Relaxed structures from a DFT study of SiH3 adsorbed on Rh(111) precovered with 11.9 F per nm²

They can include metastable forms and reference structures, such as a clean host or a free molecule. Learned potentials proposed many of the starting structures, and made any amorphous part.

A slab (F12H3Rh64Si), relaxed in rev-vdW-DF2 with the first 32 atoms held:
80
Lattice="10.7803 0 0 -5.3901 9.336 0 0 0 22.5" pbc="T T F"
Rh 0 1.556 6
Rh 2.695 1.556 6
Rh 5.39 1.556 6
Rh 8.085 1.556 6
Rh -1.347 3.89 6
Rh 1.347 3.89 6
Rh 4.043 3.89 6
Rh 6.738 3.89 6
Rh -2.695 6.224 6
Rh 0 6.224 6
Rh 2.695 6.224 6
Rh 5.39 6.224 6
Rh -4.043 8.558 6
Rh -1.348 8.558 6
Rh 1.348 8.558 6
Rh 4.043 8.558 6
Rh 1.347 0.778 8.2
Rh 4.043 0.778 8.2
Rh 6.738 0.778 8.2
Rh 9.433 0.778 8.2
Rh 0 3.112 8.2
Rh 2.695 3.112 8.2
Rh 5.39 3.112 8.2
Rh 8.085 3.112 8.2
Rh -1.347 5.446 8.2
Rh 1.347 5.446 8.2
Rh 4.043 5.446 8.2
Rh 6.738 5.446 8.2
Rh -2.695 7.78 8.2
Rh 0 7.78 8.2
Rh 2.695 7.78 8.2
Rh 5.39 7.78 8.2
Rh 2.699 0.001 10.417
Rh 1.359 2.329 10.387
Rh 4.031 2.341 10.402
Rh -1.334 2.35 10.388
Rh 6.733 2.354 10.393
Rh -2.696 4.679 10.356
Rh 0 4.669 10.406
Rh 2.706 4.662 10.387
Rh 5.391 4.665 10.418
Rh -4.028 6.994 10.367
Rh -1.356 6.998 10.356
Rh 1.342 6.984 10.388
Rh 4.062 6.983 10.392
Rh -5.363 9.331 10.391
Rh -0.019 9.331 10.394
Rh 2.699 9.335 10.411
Rh 8.099 1.524 12.532
Rh 0.016 1.574 12.535
Rh 5.389 1.558 12.525
Rh -1.308 3.872 12.527
Rh 6.711 3.865 12.542
Rh -2.703 6.229 12.499
Rh 0.037 6.201 12.528
Rh 2.689 6.203 12.536
Rh 5.347 6.205 12.544
Rh -4.047 8.607 12.541
Rh -1.339 8.595 12.541
Rh 1.383 8.566 12.534
Rh 4.02 8.574 12.518
Rh 2.69 1.589 12.567
Rh 1.337 3.899 12.588
Rh 4.012 3.88 12.568
F 8.054 0.01 14.145
F 8.06 2.995 14.079
F 6.537 5.342 14.096
F -1.41 5.475 14.094
F 5.299 7.828 14.065
F 0.089 7.851 14.078
F -2.706 8.001 14.095
F -0.136 1.319 14.425
F 5.544 1.465 14.413
F 2.831 6.451 14.426
F 2.706 1.409 14.457
F 4.182 3.95 14.458
Si 0.899 4.157 15.04
H -0.359 3.454 15.394
H 0.85 5.597 15.399
H 2.147 3.463 15.459

A slab (F12H3Rh64Si), relaxed in rev-vdW-DF2 with the first 32 atoms held:
80
Lattice="10.7803 0 0 -5.3901 9.336 0 0 0 22.5" pbc="T T F"
Rh 0 1.556 6
Rh 2.695 1.556 6
Rh 5.39 1.556 6
Rh 8.085 1.556 6
Rh -1.347 3.89 6
Rh 1.347 3.89 6
Rh 4.043 3.89 6
Rh 6.738 3.89 6
Rh -2.695 6.224 6
Rh 0 6.224 6
Rh 2.695 6.224 6
Rh 5.39 6.224 6
Rh -4.043 8.558 6
Rh -1.348 8.558 6
Rh 1.348 8.558 6
Rh 4.043 8.558 6
Rh 1.347 0.778 8.2
Rh 4.043 0.778 8.2
Rh 6.738 0.778 8.2
Rh 9.433 0.778 8.2
Rh 0 3.112 8.2
Rh 2.695 3.112 8.2
Rh 5.39 3.112 8.2
Rh 8.085 3.112 8.2
Rh -1.347 5.446 8.2
Rh 1.347 5.446 8.2
Rh 4.043 5.446 8.2
Rh 6.738 5.446 8.2
Rh -2.695 7.78 8.2
Rh 0 7.78 8.2
Rh 2.695 7.78 8.2
Rh 5.39 7.78 8.2
Rh 2.69 0.008 10.429
Rh 5.409 0.012 10.415
Rh 10.778 0.002 10.409
Rh -1.325 2.344 10.383
Rh 1.359 2.348 10.42
Rh 4.044 2.359 10.356
Rh 6.738 2.353 10.393
Rh -2.689 4.664 10.408
Rh 0.018 4.669 10.425
Rh 2.712 4.68 10.384
Rh 5.391 4.677 10.358
Rh -1.345 6.99 10.43
Rh 1.367 6.995 10.361
Rh 4.043 7.003 10.353
Rh 6.722 6.995 10.358
Rh 2.71 9.33 10.392
Rh 5.445 1.562 12.526
Rh 4.054 3.888 12.495
Rh 6.786 3.863 12.539
Rh 2.695 6.242 12.5
Rh 5.391 6.229 12.484
Rh -4.066 8.588 12.543
Rh -1.337 8.561 12.49
Rh 1.378 8.611 12.527
Rh 4.038 8.622 12.548
Rh -0.025 1.563 12.557
Rh 2.668 1.556 12.555
Rh 8.084 1.564 12.572
Rh -1.353 3.86 12.559
Rh 1.312 3.866 12.57
Rh -2.685 6.179 12.553
Rh -0.014 6.197 12.552
F 3.97 0.763 14.084
F 2.419 2.944 14.133
F 5.391 3.028 14.112
F 1.091 5.308 14.127
F 7.02 5.254 14.142
F 4.059 5.481 14.07
F -2.748 7.737 14.072
F -0.03 7.736 14.083
F 2.648 7.918 14.123
F 5.389 8.075 14.124
F 0.125 1.518 14.461
F -1.291 4.003 14.464
Si 7.732 1.422 15.012
H 6.47 0.657 15.242
H 8.928 0.692 15.505
H 7.628 2.823 15.493

A slab (F12H3Rh64Si), relaxed in rev-vdW-DF2 with the first 32 atoms held:
80
Lattice="10.7803 0 0 -5.3901 9.336 0 0 0 22.5" pbc="T T F"
Rh 0 1.556 6
Rh 2.695 1.556 6
Rh 5.39 1.556 6
Rh 8.085 1.556 6
Rh -1.347 3.89 6
Rh 1.347 3.89 6
Rh 4.043 3.89 6
Rh 6.738 3.89 6
Rh -2.695 6.224 6
Rh 0 6.224 6
Rh 2.695 6.224 6
Rh 5.39 6.224 6
Rh -4.043 8.558 6
Rh -1.348 8.558 6
Rh 1.348 8.558 6
Rh 4.043 8.558 6
Rh 1.347 0.778 8.2
Rh 4.043 0.778 8.2
Rh 6.738 0.778 8.2
Rh 9.433 0.778 8.2
Rh 0 3.112 8.2
Rh 2.695 3.112 8.2
Rh 5.39 3.112 8.2
Rh 8.085 3.112 8.2
Rh -1.347 5.446 8.2
Rh 1.347 5.446 8.2
Rh 4.043 5.446 8.2
Rh 6.738 5.446 8.2
Rh -2.695 7.78 8.2
Rh 0 7.78 8.2
Rh 2.695 7.78 8.2
Rh 5.39 7.78 8.2
Rh 0.018 0.02 10.383
Rh 5.354 0.007 10.407
Rh 8.088 0.003 10.393
Rh 1.345 2.342 10.372
Rh 4.029 2.333 10.366
Rh 6.74 2.344 10.382
Rh 9.424 2.329 10.354
Rh -2.696 4.667 10.45
Rh 0.009 4.664 10.382
Rh 2.696 4.664 10.352
Rh 5.38 4.661 10.384
Rh -1.372 6.988 10.379
Rh 1.342 7.007 10.365
Rh 4.041 7.011 10.368
Rh 6.73 7.002 10.391
Rh -2.716 9.329 10.386
Rh 2.688 1.546 12.517
Rh 5.383 1.55 12.546
Rh -0.016 1.581 12.513
Rh 8.073 1.55 12.531
Rh -1.304 3.851 12.548
Rh 1.384 3.939 12.513
Rh 3.987 3.917 12.534
Rh 2.692 6.24 12.536
Rh 5.361 6.218 12.5
Rh 6.755 3.88 12.595
Rh -2.689 6.186 12.594
Rh -1.332 8.55 12.555
Rh -4.106 8.62 12.573
Rh 1.343 8.552 12.553
Rh 4.057 8.589 12.565
Rh 0.055 6.238 12.699
H 5.393 0.036 13.536
H 2.716 7.877 13.507
H -1.132 5.475 13.589
F 5.416 2.961 14.101
F -2.691 7.852 14.082
F -0.366 2.838 14.153
F 2.583 4.183 14.194
F 7.432 4.96 14.247
F 5.308 8.829 14.213
F 2.627 1.433 14.416
F 7.994 1.51 14.441
F 4.934 6.091 14.362
Si 0.437 6.455 15.023
F 1.972 6.669 15.402
F -0.338 7.718 15.598
F -0.067 5.178 15.812

A slab (F12H3Rh64Si), relaxed in rev-vdW-DF2 with the first 32 atoms held:
80
Lattice="10.7803 0 0 -5.3901 9.336 0 0 0 22.5" pbc="T T F"
Rh 0 1.556 6
Rh 2.695 1.556 6
Rh 5.39 1.556 6
Rh 8.085 1.556 6
Rh -1.347 3.89 6
Rh 1.347 3.89 6
Rh 4.043 3.89 6
Rh 6.738 3.89 6
Rh -2.695 6.224 6
Rh 0 6.224 6
Rh 2.695 6.224 6
Rh 5.39 6.224 6
Rh -4.043 8.558 6
Rh -1.348 8.558 6
Rh 1.348 8.558 6
Rh 4.043 8.558 6
Rh 1.347 0.778 8.2
Rh 4.043 0.778 8.2
Rh 6.738 0.778 8.2
Rh 9.433 0.778 8.2
Rh 0 3.112 8.2
Rh 2.695 3.112 8.2
Rh 5.39 3.112 8.2
Rh 8.085 3.112 8.2
Rh -1.347 5.446 8.2
Rh 1.347 5.446 8.2
Rh 4.043 5.446 8.2
Rh 6.738 5.446 8.2
Rh -2.695 7.78 8.2
Rh 0 7.78 8.2
Rh 2.695 7.78 8.2
Rh 5.39 7.78 8.2
Rh 10.77 0.004 10.418
Rh 1.362 2.35 10.373
Rh 4.045 2.322 10.396
Rh 6.708 2.341 10.384
Rh -1.362 2.361 10.371
Rh 0 4.68 10.366
Rh 2.684 4.655 10.41
Rh 5.366 4.652 10.388
Rh 8.058 4.672 10.38
Rh -1.338 6.987 10.36
Rh 1.349 6.984 10.41
Rh 4.015 6.994 10.372
Rh 6.728 6.982 10.395
Rh -2.692 9.312 10.402
Rh 0.006 9.323 10.422
Rh 2.684 9.326 10.391
Rh 2.691 1.531 12.517
Rh -0.016 1.599 12.508
Rh 4.035 3.85 12.542
Rh -1.392 3.874 12.504
Rh -2.756 6.18 12.531
Rh -0.011 6.214 12.52
Rh 5.385 6.215 12.51
Rh -4.106 8.586 12.549
Rh -1.362 8.586 12.525
Rh 5.395 1.565 12.556
Rh 8.095 1.619 12.562
Rh 1.359 3.836 12.555
Rh 6.714 3.882 12.557
Rh 2.77 6.247 12.578
Rh 1.397 8.634 12.573
Rh 4.031 8.674 12.572
F -1.421 5.296 14.089
F 1.444 5.439 14.068
F -2.781 7.729 14.056
F -0.042 7.884 14.063
F 0.392 2.787 14.175
F 4.26 6.334 14.173
F 2.618 8.471 14.231
F 5.475 8.769 14.21
F 2.584 1.275 14.395
F 5.29 1.383 14.443
F 3.84 3.791 14.419
F 6.667 4.152 14.454
Si 8.494 1.93 15.02
H -1.902 3.326 15.341
H 9.577 0.969 15.363
H 7.148 1.533 15.503

A slab (F12H3Rh64Si), relaxed in rev-vdW-DF2 with the first 32 atoms held:
80
Lattice="10.7803 0 0 -5.3901 9.336 0 0 0 22.5" pbc="T T F"
Rh 0 1.556 6
Rh 2.695 1.556 6
Rh 5.39 1.556 6
Rh 8.085 1.556 6
Rh -1.347 3.89 6
Rh 1.347 3.89 6
Rh 4.043 3.89 6
Rh 6.738 3.89 6
Rh -2.695 6.224 6
Rh 0 6.224 6
Rh 2.695 6.224 6
Rh 5.39 6.224 6
Rh -4.043 8.558 6
Rh -1.348 8.558 6
Rh 1.348 8.558 6
Rh 4.043 8.558 6
Rh 1.347 0.778 8.2
Rh 4.043 0.778 8.2
Rh 6.738 0.778 8.2
Rh 9.433 0.778 8.2
Rh 0 3.112 8.2
Rh 2.695 3.112 8.2
Rh 5.39 3.112 8.2
Rh 8.085 3.112 8.2
Rh -1.347 5.446 8.2
Rh 1.347 5.446 8.2
Rh 4.043 5.446 8.2
Rh 6.738 5.446 8.2
Rh -2.695 7.78 8.2
Rh 0 7.78 8.2
Rh 2.695 7.78 8.2
Rh 5.39 7.78 8.2
Rh 1.335 2.339 10.339
Rh 2.695 0.023 10.367
Rh 5.383 0.005 10.421
Rh 8.083 0 10.39
Rh 10.77 0.013 10.397
Rh -1.345 2.328 10.396
Rh 4.021 2.321 10.37
Rh 6.736 2.325 10.368
Rh 0.006 4.66 10.398
Rh 2.687 4.666 10.406
Rh 5.375 4.66 10.399
Rh 8.076 4.675 10.425
Rh -4.051 7.026 10.385
Rh -1.333 7.007 10.356
Rh 1.353 7 10.391
Rh 4.028 7.009 10.402
Rh -0.034 1.535 12.537
Rh 5.378 1.518 12.531
Rh 8.066 1.539 12.526
Rh 1.342 3.923 12.534
Rh 4.05 3.916 12.509
Rh 0.01 6.238 12.523
Rh 5.399 6.227 12.533
Rh -2.679 6.253 12.524
Rh -4.065 8.544 12.496
Rh -1.324 8.569 12.532
Rh 2.713 1.537 12.55
Rh -1.386 3.923 12.557
Rh 6.75 3.906 12.557
Rh 2.699 6.234 12.558
Rh 1.337 8.561 12.576
Rh 4.034 8.553 12.553
F 1.371 0.668 14.089
F 5.487 2.933 14.09
F -0.08 3.113 14.076
F 2.736 3.162 14.081
F -2.384 7.711 14.123
F 8.075 4.459 14.167
H 1.663 8.356 14.238
F 8.009 1.654 14.437
F -0.145 6.105 14.428
F 5.607 6.137 14.424
F 2.688 6.096 14.467
F 4.17 8.641 14.457
F 5.257 0.241 15.566
Si 1.18 8.673 15.718
H 7.681 0.094 16.322
H 0.833 7.349 16.269
